Calculated properties

r2SCAN predicts that the O site occupied by N in a stack of amorphous SiO2 between two W(110) contacts with an extra 1.8 O per nm² (mixed Si/W site (1 Si, 2 W), 1.3 Å from the electrode's outermost plane at interface 1, 8.8×10¹³ cm⁻²) (remark: one site in one model; not checked against measurements) has an E_form (EF = electrode Fermi level, μ referenced to molecular N2 and O2) of 2.05 eV.
r2SCAN+rVV10 with HSE06 band edges predicts that P on Ge's site in cristobalite-like GeSe2 [I-42d] (remark: this method missed its lab check on levels) has a zero-phonon transition energy for hole capture by the q = -1 defect of 1.41 eV, a lattice relaxation energy for hole capture by the -1 charge state of 0.51 eV, an average phonon energy for hole capture in charge state -1 of 18 meV, a Huang–Rhys factor S (lower bound, hole capture, q = -1) of 27.7, a classical barrier for nonradiative hole capture in charge state -1 of 0.41 eV and a spectral width of the emission at T = 300 K (h⁺ capture, initial q = -1) of 0.39 eV.
r2SCAN gives a Zn atom (bonded to 4 O; to 5 O without the defect; 2.37 Å from the defect) at an O vacancy holding two H (charge 0; as two H on metals; the missing O was bonded to 1 In and 2 Zn; nearest metals Zn at 2.2 Å, In at 2.2 Å, Zn at 2.4 Å, In at 2.9 Å and Zn at 3.2 Å) in a-InGaZnO (In:Ga:Zn = 2:1:3) (remark: not checked against measurements; a learned potential made the glass; with the core hole its sign may differ) an initial-state Zn 1s core-level shift (CLS) from the mean Zn binding energy in the defect-free film of 0.37 eV and an initial-state Zn 1s core-level shift (CLS) from the same atom's binding energy in the pristine structure of 0.92 eV.
transition-state theory on ωB97M-V//r2SCAN+rVV10 gives the reaction SiMe3(NEt2) → SiMe3* + NEt2* (SiMe3(NEt2) = (diethylamino)trimethylsilane) on amorphous HfO2 with 6.7 OH/nm² (1.19 nm² supercell, gas pressure 10 Pa) (remark: r2SCAN+rVV10 missed its lab check on sticking probabilities; a product has no bond to the surface, and might desorb; one patch of a glass that a learned potential made; the product can fall back, so it assumes a further step that takes 1 s; with estimated vibrations) a log10(net TOF / s⁻¹) at 150 °C, without competing reactions of -11.8, a log10(net TOF / s⁻¹) at 250 °C, without competing reactions of -12.8, a log10(net TOF / s⁻¹) at 350 °C, without competing reactions of -13.5 and a log10(net TOF / s⁻¹) at 450 °C, without competing reactions of -14.0.
ωB97M-V/C-PCM//B3LYP-D4 gives the aqueous oxidation of the Si-Si bond of Si(OH)3-SiH3 (a cluster model of silicon) by H2O2 (1 further explicit water, etchant at 1 mol/L, an alternative to the lowest path found, one-step oxidation) (remark: this method missed its lab check; probably too high, as this functional overestimates saddles with a long O-O bond) a Gibbs free energy barrier at 25 °C (largest rise from the reactants or any preceding minimum) of 138.6 kJ/mol.
HSE06 on r2SCAN geometries gives a Ga atom (bonded to 4 O; to 5 O without the defect; 3.67 Å from the defect) at interstitial H (charge +1; as a hydroxyl; nearest metals Ga at 2.4 Å, Ga at 2.5 Å, Zn at 2.8 Å, Zn at 2.9 Å and Zn at 3.3 Å) in a-Ga-Zn-O (cation ratio Ga:Zn = 2:1) (remark: such values missed their lab check; a learned potential made the glass; includes a lasting rearrangement of the glass) a ⁷¹Ga quadrupole coupling C_Q (eQV_zz/h) of 14.7 MHz.
RPBE//rev-vdW-DF2 gives adsorbed N(CH3)3 on the (0001) surface of ruthenium (A = 1.02 nm²) (remark: at best metastable in rev-vdW-DF2) an E_ads per adsorbate at 3.9 nm⁻² (average, negative = bound) of 0.78 eV.
ωB97M-V//r2SCAN+rVV10 predicts that the reaction [C4H12NSi]* + Ru(chd)(CO)3 → [C4H12NSi]Ru(chd)(CO)2* + CO (Ru(chd)(CO)3 = tricarbonyl(1,3-cyclohexadiene)ruthenium) at a full inhibitor layer of bis(dimethylamino)dimethylsilane (bound by SiMe2(NMe2)2 + H* → SiC4H12N* + C2H7N; 2.1 per nm²) on amorphous SiO2 with 4.1 OH/nm² (supercell area of 1.45 nm²) (remark: not checked against measurements; an unconfirmed saddle; one patch of a glass that a learned potential made; the slab has a lower form) has a saddle-point energy relative to the isolated reactants of 1.08 eV and an energy barrier with respect to the adsorbed state of 1.89 eV.
r2SCAN predicts that a Zn atom (bonded to 4 O; to 5 O without the defect; 2.77 Å from the defect) at interstitial H (charge -1; as a hydroxyl; nearest metals Ga at 2.3 Å, Zn at 2.8 Å, Ga at 3.0 Å, Ga at 3.1 Å and Ga at 3.1 Å) in a-Ga-Zn-O (cation ratio Ga:Zn = 5:1) (remark: not checked against measurements; a learned potential made the glass; metals trap two of the electrons, and in HSE06 such forms are almost never as stable as charge +1; without the cell's charged background, about 0.2 eV higher per unit of positive charge; with the core hole its sign may differ) has an initial-state Zn 1s core-level shift (CLS) from the mean Zn binding energy in the defect-free film of 0.17 eV and an initial-state Zn 1s core-level shift (CLS) from the same atom's binding energy in the pristine structure of 0.21 eV.
r2SCAN predicts that a Ga atom (bonded to 4 O; 3.95 Å from the defect) at an O vacancy (charge +2; the missing O was bonded to 2 In and 1 Ga; nearest metals In at 2.2 Å, Ga at 2.3 Å, In at 2.4 Å, In at 3.3 Å and Ga at 3.6 Å) in low-density non-crystalline InGaZnO4 (mass density 5.53 g/cm³) (remark: not checked against measurements; a learned potential made the glass; without the cell's charged background, about 0.2 eV higher per unit of positive charge; with the core hole its sign may differ) has an initial-state Ga 1s core-level shift (CLS) from the mean Ga binding energy in the defect-free film of -0.31 eV and an initial-state Ga 1s core-level shift (CLS) from the same atom's binding energy in the pristine structure of -0.01 eV.
r2SCAN gives L12 YIn3 (remark: not checked against measurements) a combined area of the spin-up and spin-down Fermi surfaces of 27.1 Å⁻², a Fermi velocity averaged over the Fermi surface of 9.74 ×10⁵ m/s and a g(EF), electronic density of states per atom at the Fermi level of 0.489 states/(eV atom).
rev-vdW-DF2 predicts that the reaction Al(CH3)(Cp)* → Al(CH3)* + (Cp)* on Al-terminated Al3Ti(110) (remark: this method missed its lab check) has an activation energy from the adsorbed reactant of 0.25 eV.